Simulation summary

the reaction in which AlF inserts into the bond between H₃Si and SiH₂F was studied in CCSD(T) (PySCF, basis: cc-pV(T+d)Z), where its reaction energy equals -44.46 kJ/mol.
Within r2SCAN (VASP, cutoff ev: 650, free layers: 2, k points: 12, layers: 4, spin orbit: False), atomic oxygen on the Tc monolayer supported on Os(0001) is found to have a O adsorption energy at 1/4 ML of -3.90 eV and a upright O vibration at 1/4 ML of 525 cm⁻¹.
Within r2SCAN (VASP, cutoff ev: 450, mesh ang: 45), a Σ5(310) Co GB with C_i at site 1 is found to have a segregation energy per defect of -0.89 eV and a boundary energy of 0.68 J/m².
Within the mean of r2SCAN and BEEF-vdW, O adsorbed on monolayer Co on Cu(111) under -1.5% strain is found to have a O adsorption energy at 1/4 ML of -2.85 eV and an energy of swapping the top two layers under oxygen of 0.56 eV/atom.
Within r2SCAN (VASP, free layers: 2, k points: 12, layers: 4, spin orbit: False), O/Ru/Os/Ru(0001) is found to have a O adsorption energy at 1/4 ML of -2.95 eV and a upright O vibration at 1/4 ML of 507 cm⁻¹.
Within r²SCAN, the Se-for-Si substitution in layer 1 of wide a-Ti₀.₅₀Si₀.₅₀/Si interface sample 4 (site 5, NN: 3 Ti + 2 Si) is found to have a volume added by the dopant of 17.1 Å³, an energy left once the dopant is taken out of -0.00011 eV and a volume change left once the dopant is taken out, in size of 0.24 Å³.
C for Si in the film (site 11, with 7 Ti and 2 Si as neighbours) at a contact of amorphous Ti0.50Si0.50 on Si, sample 7 was studied in r2SCAN (VASP, relaxed), where its segregation energy from the bulk equals -0.53 eV, its shift of the electron barrier equals 0.05 eV and its volume added by the dopant equals -1.08 Å³.
Within the mean of r2SCAN and BEEF-vdW, oxygen on Ag(111) at +2% strain is found to have a O adsorption energy at 1/4 ML of -0.45 eV, a upright O vibration at 1/4 ML of 347 cm⁻¹ and an energy of swapping the top two layers under oxygen of 0.00 eV/atom.
Within r2SCAN (our DFT code, on VASP's structure), the As-for-Si substitution at plane 4, site 4 (4-fold coordinated by Si) in a-Ti₀.₅₀Si₀.₅₀-on-Si contact sample 15 is found to have a segregation energy from the bulk of -0.47 eV and a shift of the electron barrier of -0.678 eV.
the reaction in which AlH inserts into the bond between H₃Ge and NH₂ was studied in CCSD(T) at the basis limit, where its binding energy of the complex equals 59.23 kJ/mol, its insertion barrier equals -0.57 kJ/mol and its reaction energy equals -243.15 kJ/mol.
the O/Pd(111) system at an applied strain of +0.6% was studied in the mean of r2SCAN and BEEF-vdW, where its O adsorption energy at 1/4 ML equals -1.43 eV, its O adsorption energy from 1/4 to 1/2 ML equals -0.68 eV, its O adsorption energy from 1/2 to 1 ML equals 0.56 eV, its change in work function at 1/4 ML equals 0.56 eV, its upright O vibration at 1/4 ML equals 437 cm⁻¹ and its energy of swapping the top two layers under oxygen equals 0.00 eV/atom.
the O/Ir(1 ML)/Ru/Ir(111) system subjected to +2% strain was studied in r2SCAN (VASP, free layers: 2, k points: 12, layers: 4, spin orbit: True), where its O adsorption energy at 1/4 ML equals -1.73 eV and its upright O vibration at 1/4 ML equals 483 cm⁻¹.
Within HSE06 (our DFT code, unrelaxed, k points: 2), B for Si in plane 2 (site 2, with 1 Ti and 3 Si as neighbours) at a contact of amorphous Ti0.50Si0.50 on Si, sample 16 is found to have a segregation energy from the bulk of -0.59 eV and a shift of the electron barrier of 0.227 eV.
substitutional P on Si site 1 (1 Ge and 3 Si neighbours) in plane 3 of the a-Ti₀.₅₀(Si,Ge)0.50/Si₀.₅Ge₀.₅ contact (wide sample 10) was studied in r2SCAN (VASP, unrelaxed, cells: 2, k points: 2), where its segregation energy from the bulk equals -0.73 eV and its shift of the electron barrier equals -0.330 eV.
Within r²SCAN, the Mo Σ19(116) GB with interstitial C at site 1 is found to have a segregation energy per defect of -2.41 eV, a boundary energy of 0.88 J/m², an excess volume of 0.354 Å and a specific resistance of 0.873 fΩ m².
O₂ on Pd_ML/Ru(0001) (θO = 1/4 ML) was studied in r2SCAN (VASP, free layers: 2, k points: 12, layers: 5), where its O2 dissociation barrier equals 1.05 eV, its O2 dissociative adsorption energy equals -0.13 eV and its work function before O2 arrives equals 5.94 eV.
a Σ19(116) grain boundary in Mo with C in hole 3 and S for its roomy atom and O for its tight atom was studied in r²SCAN, where its segregation energy per defect equals -1.55 eV, its boundary energy equals -0.29 J/m², its excess volume equals 1.23 Å and its specific resistance equals 1.298 fΩ m².
Within HSE06 + SOC, C for Ge in plane 2 (site 3, with 1 Ge and 3 Si as neighbours) at a contact of amorphous Ti0.33(Si,Ge)0.67 on Si0.5Ge0.5, sample 1 is found to have a segregation energy from the bulk of -0.04 eV and a shift of the electron barrier of 0.051 eV.
a Σ3(111) GB in Rh with Cl segregated to one large-volume and one small-volume substitutional site per 3-fold supercell was studied in LDA (CP2K, on a learned potential's structure), where its specific resistance equals 1.297 fΩ m².
Ge hopping along Si⁴⁺-S(for O)-Si⁴⁺ in amorphous SiO2, model A (across 9: Si-O-Si 128°) at -3.9% strain with charge +1 was studied in HSE06, where its energy change in the hop equals 0.330 eV.
Within LDA (Quantum ESPRESSO, on a learned potential's structure, mesh ang: 32), a Σ11(113) grain boundary in Rh with H in hole 1 and H in hole 2 is found to have a segregation energy per defect of -0.14 eV and a boundary energy of 0.2 J/m².
the In-for-Ge substitution in the amorphous layer of the Ti₀.₅₀(Si,Ge)0.50/Si₀.₅Ge₀.₅ junction (wide sample 3, site 17, local environment: 5 Ti, 1 Ge, 3 Si) was studied in r²SCAN, where its volume added by the dopant equals 6.41 Å³, its energy left once the dopant is taken out equals 0.00073 eV and its volume change left once the dopant is taken out, in size equals 0.14 Å³.
the O/Pt(111) system at an applied strain of -0.5% was studied in RPA (VASP, free layers: 2, k points: 12, layers: 4), where its O adsorption energy from 1/2 to 1 ML equals 0.66 eV.
Within HSE06 (CP2K, on relaxed structures, auxiliary basis: admm-tz2p, mesh: 1, relaxer: hse06), P migrating via a 140° Si⁴⁺-O-Si⁴⁺ linkage (across linkage 28) in model A of the amorphous SiO₂ network is found to have an energy change in the hop of 0.260 eV.
Within r2SCAN (VASP), oxygen on the W(110)-supported Mo monolayer following 13.7 L O₂ exposure at 350 K is found to have an adsorption energy of the last O atoms of -4.20 eV and a mean O adsorption energy of -4.40 eV.
the Cu Σ17(530) grain boundary was studied in r2SCAN (VASP, on a learned potential's structure, cutoff ev: 450, mesh ang: 32), where its boundary energy equals 0.958 J/m².
Within HSE06 + SOC, As substituting for Si in atomic plane 1 of the interface between amorphous Ti₀.₃₃(Si,Ge)0.67 and Si₀.₅Ge₀.₅ (site 1, coordinated by 2 Ge and 2 Si, sample 2) is found to have a segregation energy from the bulk of -1.07 eV and a shift of the electron barrier of -0.260 eV.
the O-doped Cu Σ17(410) grain boundary (spacious substitutional site) was studied in r²SCAN, where its segregation energy per defect equals -0.95 eV, its boundary energy equals 0.4 J/m², its excess volume equals 0.924 Å and its specific resistance equals 0.826 fΩ m².
Within r²SCAN, an intergranular boundary parallel to (101̄3) in Ru is found to have a boundary energy of 0.793 J/m², an excess volume of 0.124 Å and a specific resistance of 0.318 fΩ m².
the vacancy-containing Σ3(111) Mo grain boundary (small-volume atomic site vacant) was studied in r2SCAN (our DFT code, on a learned potential's structure, mesh ang: 23), where its segregation energy per defect equals -3.19 eV and its boundary energy equals 2.00 J/m².
a Σ11(113) coincidence-site-lattice boundary in cobalt hosting nitrogen in interstitial cavity 1 (cell size ×2) was studied in PET-OMATPES (a learned potential), where its segregation energy per defect equals -0.59 eV, its boundary energy equals 0.13 J/m² and its excess volume equals 0.245 Å.
Within r2SCAN (VASP, on a learned potential's structure, cutoff ev: 450, mesh ang: 32, semicore: True), a (101̄1) GB in Ru with O substituting for Ru at the site of small Voronoi volume is found to have a segregation energy per defect of -1.44 eV and a boundary energy of -1.15 J/m².